First-principles data

We ran HSE06 on Li2BeGeO4 [C2221, orthorhombic] and found that its calculated direct band gap is 6.38 eV. We ran r2SCAN on LiFeS2 [R3m, rhombohedral] and found that its calculated direct band gap is 0.93 eV. When BaHgGe2O6 [Pbcn, orthorhombic] is calculated with r2SCAN, the calculated direct band gap is 2.87 eV. We ran r2SCAN+rVV10 on AgZn2InSe4 [P-3m1, trigonal] and found that its calculated direct band gap is 0.99 eV. We ran r2SCAN+U on Be2CoAl3O8 [P21/c] (no spin) and found that its calculated direct band gap is 3.82 eV. We ran HSE06 on BiPO4 [P31m] and found that its calculated direct band gap is 3.19 eV and its calculated SOC-corrected band gap is 2.20 eV. Measurements on BiPO4 (phase not stated) find a band gap of 3.7 eV. When Ba2FeCrO5 [Ima2, orthorhombic] is calculated with r2SCAN+U, the calculated direct band gap is 1.82 eV. When (NO2)Zr2(PO4)F6 [I41md] is calculated with HSEsol, the calculated direct band gap is 4.38 eV, the calculated SOC-corrected band gap is 4.36 eV, the ρ_calc is 2.14 g/cm3 and the ΔE vs. competing phases is 84 meV/atom. We ran r2SCAN on BaMnSbSe4 [P21/c, monoclinic] and found that its calculated direct band gap is 0.67 eV. When Ge2ON2 [Cmc21, orthorhombic] is calculated with HSE06, the calculated direct band gap is 4.56 eV and the calculated SOC-corrected band gap is 4.43 eV. We ran r2SCAN+rVV10 on BiMg2Se3F [P21/c] and found that its calculated direct band gap is 1.47 eV. We ran r2SCAN+U on SrBiCoSbO6 [P-1, triclinic] and found that its calculated direct band gap is 3.36 eV.